Calculated properties

Within r2SCAN+rVV10, an unsupported 6-cation-layer HfO2 (100) slab cleaved from the cubic Fm-3m phase (with 2 H2O taken up on each face per 25 Å² cell) (remark: this method missed its lab check; the film left that phase as it relaxed, and what it became depends on the search; the bare film was held to its symmetry) is found to have an average adsorption energy E_ads per H2O molecule, referenced to the clean slab (negative if favourable) of -2.782 eV.
Within r2SCAN on r2SCAN+rVV10 geometries, a free-standing (101) slab of polar orthorhombic (Pca21) Hf0.5Zr0.5O2 with 6 cation layers (polar axis c, Hf and Zr in alternate planes, with 3 H2O taken up on each face and 1 × (H⁺ taken off on the positive face and H⁺ added on the negative face) per 37 Å² cell) (remark: not checked against measurements; the bare film is only metastable) is found to have a H2O adsorption energy per cell relative to the bare film (negative = favorable) of -9.248 eV.